DFT results

CsPbI₂Cl (Pmn2₁) was studied in r2SCAN, where its CsPbI₃–CsPbCl₃ mixing energy (Pnma endmembers as reference) equals 12.96 meV/atom. Within LDA, Co₃Pd₂ (P6₃/mmc) is found to have a DOS near EF (about ±0.4 eV) of 1.090 states/eV per atom, a DOS spin polarization near EF of -61.84 % and a maximum site-projected spin moment of 1.876 Bohr magnetons. Within HSE06, Ge substituting for C in rock-salt TaC (Fm-3m) (1 in 27) is found to have a DOS near EF (about ±0.4 eV) of 0.250 states/eV per atom. Ca replacing La (Ca_La) (next to 12 La) in La₇Zr (Fm3̄m) (1 in 28) was studied in r2SCAN (remark: doubtful), where its substitutional energy equals 0.40 eV. Within HSE06, the cubic MgO₂ (110) surface (6.8 Å film) is found to have an average nearest-neighbor distance of 1.640 Å, an extent of the slab's atomic coordinates along the surface normal of 6.312 Å and a min. internuclear distance of 1.454 Å. Within rVV10, Br replacing Se (Br_Se) (site 1 of 3) in HfZrSe₃Te (P3̄m1) (1 in 18) is found to have a DOS near EF (about ±0.4 eV) of 0.313 states/eV per atom. Y2FeCo3 (P63/mmc) was studied in HISS, where its theoretical E_gap equals 0.00 eV. Within rVV10, a sheet of PtPd₃Se₈ (C2/m) (1 layer) is found to have an EA of 5.01 eV. Pt₂InS₃ (P3̄m1) was studied in SevenNet-l3i5 (machine-learned potential), where its E_form equals -0.45 eV atom⁻¹. Ga replacing Sn (Ga_Sn) (site 1 of 2) in Ba₄Sn₃O₁₀ (I4/mmm) (1 in 6) was studied in HSE06, where its theoretical largest energy gap near the Fermi level equals 2.900 eV, its theoretical ε(lowest unoccupied) − ε(highest occupied) equals 0.000 eV, its cell spin magnetic moment equals 1 Bohr magnetons and its maximum site-projected spin moment equals 0.138 Bohr magnetons. A sheet of ordered GeS₀.₂₅Se₀.₇₅ (P2₁/m) (2 layers) was studied in r²SCAN+rVV10, where its energy of cleavage equals 0.47 J/m². Within SevenNet-0 (machine-learned potential), FePt₃Ga (C2/c) is found to have a volume of 14.8 Å³ per atom. A neutral Ni-on-Hf antisite (14-fold site) in Hf6NiTe2 (P31m) (27-atom cell, from the pure elements) was studied in PBEsol, where its E_form equals 0.91 eV. Within HSE06, the Rh₃Ni (111) surface (Pm3̄m) (4.3 Å film) (remark: doubtful: it includes the strain energy of another functional's geometry) is found to have a surface energy per unit area of 1.79 J/m². Within LDA, the Ba₂In (010) surface (Pnma) (8.8 Å film) is found to have a work function φ of 2.75 eV. Within PBEsol, PtCo₃Rh₂Al₆ (Amm2) is found to have a mass per unit volume of 8.203 g/cm^3, an average nearest-neighbor distance of 2.498 Å, an a-axis lattice constant of 5.830 Å, a lattice parameter b of 4.131 Å, a length of lattice vector c of 12.43 Å and a mean nearest-neighbour (NN) distance of cobalt for a coordination number of 8 of 2.518 Å. A neutral Na vacancy (9-fold site) in hexagonal Na3P (P63/mmc) (24-atom cell) was studied in PBEsol (remark: doubtful: the moment doesn't fit the electron count, so bands are partly filled on this k-mesh), where its theoretical largest energy gap near the Fermi level equals 0.412 eV and its theoretical ε(lowest unoccupied) − ε(highest occupied) equals 0.000 eV. the omega-phase Ti (101̄1) surface (6.8 Å film) was studied in SevenNet-l3i5 (machine-learned potential) (remark: doubtful), where its surface energy per unit area equals 1.04 J/m². In experiments on Ti (P63/mmc), the mean surface energy is 1.7 J/m². Within SCAN, TiV₃N₄ (Pm3̄m) is found to have a volume of 8.8 Å³ per atom. Within HSE06, a neutral Ca vacancy (V_Ca) in BaCaCu₂Si₂ (P3̄m1) (24-atom cell) (remark: doubtful: the average over energy may be far from the value at the Fermi level itself, and can even change the other way) is found to have a DOS near EF (about ±0.4 eV) of 0.484 states/eV per atom. Ti₄IrAu (P4/mmm) was studied in PBEsol, where its bulk modulus K equals 168 GPa. Within optB88-vdW, Nb₂MoSe₂Te₄ (P3m1) is found to have a DOS near EF (about ±0.4 eV) of 0.635 states/eV per atom. the beta-OsP₄ (001) surface (11.7 Å film) was studied in PBEsol, where its surface energy per unit area equals 1.90 J/m². the MoPt₂Ag (110) surface (P4/mmm) (7.9 Å film) was studied in r2SCAN, where its average nearest-neighbor distance equals 2.688 Å, its extent of the slab's atomic coordinates along the surface normal equals 6.232 Å and its min. internuclear distance equals 2.626 Å. A neutral Se vacancy (V_Se) in Cu₂ZnSiSe₂Te₂ (Fmm2) (32-atom cell) was studied in PBEsol, where its average outward displacement of the defect's nearest neighbors equals -0.753 Å and its displacement d_max of the most displaced host atom equals 1.150 Å. Within PBEsol, RbAgGaF₆ (C2) is found to have a volume of 17.7 Å³ per atom. Within WC, RhGeO₄ (Cmmm) is found to have a DOS near EF (about ±0.2 eV) of 0.475 states/eV per atom. Within HSE06, a neutral N vacancy (V_N) in SnGe₂N₄ (I4̄2d) (28-atom cell, from the pure elements) is found to have an E_form of 2.06 eV. the Ba₂CaTeO₆ (110) surface (Fm3̄m) (11.8 Å film) was studied in PBEsol, where its EA equals 2.85 eV. Ag substituting for Ti in TiMoMn4 (F-43m) (1 in 4) was studied in r2SCAN, where its DOS near EF (about ±0.4 eV) equals 1.232 states/eV per atom. Within r2SCAN, Ga substituting for In (site 2 of 2) in AuAg15In4 (P4/mmm) (1 in 8) is found to have a substitutional energy of 0.32 eV. Within HISS, neutral antisite Ti on the Cr sublattice (Ti_Cr) in TiTaCr₄ (F4̄3m) (24-atom cell) is found to have a DOS near EF (about ±0.4 eV) of 0.357 states/eV per atom.